First-principles data

Formula	Space group	Case	Functional	Remark	Result
monoclinic HfO2	#14	S on the O site (SO), on the O site with 3 Hf neighbours at a mean 2.08 Å, net spin 0 μB at charge +8 and 1 μB at charge +7	HISS	it has rearranged away from the named sites; the same atoms are lower as another defect; one charge is never the lowest (negative U); an unsure charge correction; the host also self-traps holes; such values missed their lab check	vertical excitation energy from the VBM to the defect level, initial charge state +8 4.68 eV
saddle point of the gas-phase TiBr4 + (CH3)3CNH2 → Ti((CH3)3CNH)Br3 + HBr protolysis step	-	singlet path	ωB97X-D3(BJ)	-	absolute value of the imaginary frequency 823 1/cm; q_Hirshfeld (first reactant fragment) -0.18 e
gaseous BiI2	-	name: bismuth diiodide	PBE0-D3(BJ)//ωB97X-D3(BJ)	not checked against measurements	vertical IP 7.64 eV; adiabatic ionisation energy 7.70 eV; AEA 2.55 eV
(Al,Ge):Hf0.5Zr0.5O2, tetragonal P42/nmc, 12.5% Al plus 6.25% Ge cation-site substitution with compensating vacancies on 3.12% of O sites	-	stress-free, one quasi-random Hf13Zr13Al4Ge2O62 cell	HSE06 on r2SCAN+rVV10 geometries	the same calculation in r2SCAN+rVV10 missed its lab check; the polar phase is strongly distorted; the tetragonal cell is distorted, and is tetragonal only on average	energy relative to the polar orthorhombic Pca2_1 phase -80.9 meV per formula unit
amorphous InGaO_x (In/Ga = 1/5)	-	Ga atom (neighbours O at 1.81, 1.88, 1.90 and 1.91 Å; H at 2.17 Å; nearest metal Ga at 2.90 Å; 2.17 Å from the defect) at interstitial H (charge 0; as H on metal; nearest metals Ga at 2.1 Å, Ga at 2.2 Å, Ga at 2.9 Å, Ga at 2.9 Å and In at 3.1 Å)	r²SCAN	a learned potential made the glass; the structure isn't a minimum in HSE06; this method's Ga and In couplings were 30 to 70% too small in two measured radicals; the isotropic part lacks core polarization; this form is never the stable one in HSE06	isotropic component of the ⁶⁹Ga hyperfine coupling tensor -86.8 MHz; principal hyperfine parameter Aii(⁶⁹Ga), smallest by absolute value -79.2 MHz; intermediate-magnitude principal component of the gallium-69 hyperfine interaction -89.5 MHz; largest-magnitude principal value of the ⁶⁹Ga hyperfine tensor -91.8 MHz
amorphous In-Ga-Zn-O (In:Ga:Zn = 10:1:1)	-	6 Ga atoms, defect-free, quenched sample 1	r²SCAN	not checked against measurements; a learned potential made the glass	standard deviation of per-atom Ga 1s binding-energy shifts in the initial-state approximation 0.21 eV; lowest initial-state Ga 1s BE shift relative to the site average -0.21 eV; max. initial-state Ga 1s BE shift (vs. the mean of these Ga atoms) 0.44 eV
amorphous In2O3	-	In atom (bonded to 5 O at 2.10 to 2.18 Å), defect-free, quenched sample 4	HSE06 on r2SCAN geometries	such values missed their lab check, which had only other elements; a learned potential made the glass; the sign means little, as η is near 1	nuclear quadrupole interaction constant C_Q(¹¹⁵In) 178 MHz
Ta in place of Zr at the 180° domain wall on (010) in polar orthorhombic (Pca21) ZrO2	-	with the tetragonal pattern reversed and the polar layers in register, which is locally Pbca, charge +1, defect at (0, 0, 0) of the non-polar parent's cell, one defect per 54 Å² of wall	r2SCAN on r2SCAN+rVV10 geometries	not checked against measurements; uncorrected for its images' field, which can attract the wall	energy of attraction between the defect and the domain wall (negative if they repel) -0.006 eV; magnitude of the defect energy difference between the two domains 0.002 eV
amorphous InGaZnO4 of low density (5.24 g/cm³)	-	O atom (bonded to 1 In, 1 Ga and 1 Zn; 3.68 Å from the defect) at interstitial H (charge -1; as a hydroxyl; nearest metals Zn at 2.5 Å, In at 2.7 Å, Zn at 2.7 Å, Ga at 3.0 Å and Zn at 3.2 Å)	HSE06 on r2SCAN geometries	such values missed their lab check; a learned potential made the glass; metals trap two of the electrons, and in HSE06 such forms are almost never as stable as charge +1; includes a lasting rearrangement of the glass	¹⁷O C_Q 5.17 MHz
vacuum-separated Hf0.5Zr0.5O2 (111) slab containing 5 cation layers and constructed from the monoclinic structure (space group P21/c)	-	Hf and Zr in alternate planes, bare	LDA on r2SCAN+rVV10 geometries	not checked against measurements	specific surface energy (mean of both faces) 1.58 J m⁻²; total energy relative to the bulk m-phase (P21/c) 482.6 meV per cation; unsigned vacuum potential jump ΔV_vac between opposite faces 0.01 eV
polar orthorhombic (Pca21) Hf0.5Zr0.5O2 with Sb on 12.5% of the cation sites and compensating vacancies on 3.12% of the O sites	-	stress-free, one quasi-random Hf14Zr14Sb4O62 cell	r²SCAN	not checked against measurements; uncertain, as one strain is very soft	Hill average of the bulk modulus, KH 145 GPa; G_VRH 70 GPa
clean (110) surface of tungsten	-	reaction HfCp(NMe2)3 → C11H22HfN3* + H* (by C-H scission; HfCp(NMe2)3 = (cyclopentadienyl)tris(dimethylamido)hafnium) at a full inhibitor layer of butanethiol (bound by BuSH → C4H9* + S* + ½ H2; 2.7 per nm²), less one molecule per cell,, 1.48 nm² cell	rev-vdW-DF2//r2SCAN+rVV10	not checked against measurements; an unconfirmed saddle	TS energy relative to separated reactants -0.76 eV; activation barrier from the adsorbed state 0.36 eV; shift of the transition-state energy by the inhibitor, inhibited less uninhibited surface, each at its best site 1.91 eV
β-Si3N4	#176	Si–C complex (SiN–CN), charge 0, on the N site with 3 Si at 1.73 Å, atom: N with 3 Si at 1.75 to 1.76 Å, 3.3 Å from the defect	r2SCAN ΔSCF	such values missed their lab check	N 1s binding energy shift with respect to the corresponding site in the pristine bulk 0.36 eV; N 1s binding energy minus its site-averaged value in the defect-free lattice 0.06 eV; initial-state N 1s binding-energy shift with respect to the corresponding site in the pristine crystal 0.53 eV; screening contribution to the N 1s binding-energy shift with respect to the corresponding site in the pristine crystal -0.17 eV
amorphous Al2O3 film surface with an areal OH density of 7.2/nm²	-	reaction MoCl5 → MoCl4* + Cl* at a full inhibitor layer of dichlorodimethylsilane (bound by SiMe2Cl2 + H* → SiC2H6Cl* + HCl; 3.6 per nm²), 1.11 nm² cell, gas at 10 Pa	transition-state theory on HSE06-D3(BJ)//r2SCAN+rVV10	not checked against measurements; a surface atom is drawn up, over an unknown barrier; an inhibitor lifts off the surface, over an unknown barrier; from a constrained structure, not a true saddle; includes a rearrangement of the surface; one patch of a glass that a learned potential made; other bonds change too; the final products' energy is unknown; the slab has a lower form; the top may be a constrained point on the way into the layer; with estimated vibrations	common logarithm of the net per-site reaction rate in s⁻¹ at 250 °C, competition from other reactions ignored -33.6; common logarithm of the net per-site reaction rate in s⁻¹ at 400 °C, competition from other reactions ignored -26.7; common logarithm of the net per-site reaction rate in s⁻¹ at 550 °C, competition from other reactions ignored -22.2
2-atom Mo cluster on bare Si0.5Ge0.5(100), with buckled dimers (p(2×2))	-	unreacted with the surface	rev-vdW-DF2	the same calculation in r2SCAN+rVV10 missed its lab check; an atom lies within the surface; may include a change of the surface itself; rests on an intact structure that is metastable against reacting with the surface	energy of the heaped or upright form less the flat-lying form 1.05 eV
amorphous Ga2O3	-	Ga atom (bonded to 4 O; 3.98 Å from the defect) at interstitial H (charge -1; as H on metal; nearest metals Ga at 1.6 Å, Ga at 2.1 Å, Ga at 2.8 Å, Ga at 2.8 Å and Ga at 3.5 Å)	r²SCAN	not checked against measurements; a learned potential made the glass; usually not the lowest form at this charge; without the cell's charged background, about 0.2 eV higher per unit of positive charge; with the core hole its sign may differ	Ga 1s binding energy shift in the initial-state approximation, relative to the Ga mean in the pristine film -0.08 eV; initial-state chemical shift of the Ga 1s XPS binding energy from the same atom's defect-free value -0.09 eV